DFT results

h-MgO (space group P63/mmc), +0.75% biaxial strain in the (11-20) plane | DFT (r2SCAN) | out-of-plane strain ε⊥ for the (11-20) orientation: -0.794 %
PdAuIn2 (space group No. 225) | DFT (r2SCAN) | volume: 18.7 Å3/atom
Li3SbSe3S (space group No. 8) | hybrid DFT (HSE06) | computed band-gap energy: 2.61 eV
TiReSeTe3 (space group No. 156) | HISS | computed band-gap energy: 0.00 eV
LiReCl6 (space group C2/m) | DFT (LDA) | volume: 20.5 Å3/atom
Sc3Se2S (space group No. 71), -1% uniaxial strain along [001] | hybrid DFT (HSE06) | density of electronic states g(E) within roughly 0.2 eV on either side of the Fermi level: 0.369 states/eV per atom | E_strain: 0.533 meV per atom | applied uniaxial stress (σ > 0 for tension): -1.007 GPa
YAlCl6 (space group No. 5) | HSE06+D3 | computed band-gap energy: 5.99 eV
CuGa3As2Te2 (space group No. 115), +0.5% biaxial strain in the (110) plane | HISS | computed Eg^dir: 1.265 eV | E_strain: 0.389 meV per atom | half-trace of the in-plane stress tensor (compression negative): 0.514 GPa
Fr2NaGaF6 (space group No. 225), on the lattice of Fr2NaInF6 | DFT-PBEsol (remark: without LO-TO splitting) | highest Γ-point phonon frequency: 458 cm⁻¹
CaSr2Br6 (space group R-3m) | r2SCAN+rVV10 | E_f: -2.54 eV atom⁻¹
PbRuTeO6 (space group P312), +2% biaxial strain in the (0001) plane | DFT-PBEsol | net magnetization: 0.22 Bohr magnetons per atom
NaIrTe2 (space group P63/mmc), -1.5% biaxial strain in the (0001) plane | DFT (LDA) | volume: 24.7 Å3/atom
LiZn2AlO4 (space group I-42m) | DFT (r2SCAN) | lowest optical-branch frequency at the BZ center (negative for an imaginary mode): 159.6 cm⁻¹ | ⟨ε∞⟩: 3.302 | polarization-averaged long-wavelength refractive index: 1.817 | ne − no: -0.001
ScCu4In (space group No. 216) | DFT-PBEsol (remark: without LO-TO splitting) | highest Γ-point phonon frequency: 315 cm⁻¹
Sc2ZnSnO6 (space group No. 146), +2% uniaxial strain along [0001], other dimensions held | evGW0@r2SCAN | computed band-gap energy: 5.22 eV
Na2ZnSiS2Se2 (space group Fmm2) | DFT-PBEsol | volume: 23.9 Å3/atom
SrPdBr6 (space group No. 148) | CAM-B3LYP | computed Eg^dir: 4.524 eV
Tl4BiSb3 (space group I4/mmm), on the lattice of In4BiSb3 | r2SCAN+D3(BJ) | lowest optical-branch frequency at the BZ center (negative for an imaginary mode): -93.95 cm⁻¹
H5NBr2 (space group No. 44), on the lattice of H5NCl2 | DD-PBE0 | computed band-gap energy: 7.41 eV
Cs2NaAlH6 (space group No. 225) | DFT (r2SCAN) | E_f: -0.33 eV atom⁻¹
cubic BaZrO3 | DFT (r2SCAN) | highest zone-center phonon frequency of the computed cell: 800.4 cm⁻¹
Ti2Ta3WC3 (space group P3m1) | HSE12s+SOC | volume: 13.1 Å3/atom
Cs2SeF2BrCl3 (space group No. 42) | DFT (r2SCAN) | mean shortest distance from Br to any other atom: 2.599 Å
SiSe2F5 (space group No. 12) | DFT (LDA) | volume: 14.9 Å3/atom